When a substitutional manganese impurity at the lithium site in ferroelectric LN is calculated with DFT-r2SCAN (remark: this charge state isn't settled), the m_loc(Mn), q = +5, PAW-sphere projection is 1.96 μB, the m_loc(Mn), q = +4, PAW-sphere projection is 2.44 μB, the m_loc(Mn), q = +3, PAW-sphere projection is 2.83 μB, the m_loc(Mn), q = +2, PAW-sphere projection is 3.66 μB, the m_loc(Mn), q = +1, PAW-sphere projection is 4.41 μB and the m_loc(Mn), q = 0, PAW-sphere projection is 4.40 μB.